Computed values

## a Se vacancy near the interface of amorphous Al2O3 on monolayer WSe2, 1.6 Å into the monolayer WSe2 from interface 1, at a site bonded to 3 W
HISS results
remark: one site in one model; shallow levels aren't counted; includes a wider rearrangement of the stack
stable charge state with the Fermi level at the VBM of monolayer WSe₂: 0.00 e
stable charge state with the Fermi level at the conduction band minimum of monolayer WSe₂: -1 e

## substitutional W on the Hf site near the interface of amorphous HfO₂ on monolayer WSe₂, z = 5.9 Å into a-HfO₂ (z = 0 at interface 1), bonding neighbors: 7 O
r²SCAN+rVV10 results
remark: one site in one model; shallow levels aren't counted
stable charge state with the Fermi level at the VBM of monolayer WSe₂: 2 e
stable charge state with the Fermi level at the conduction band minimum of monolayer WSe₂: 0.00 e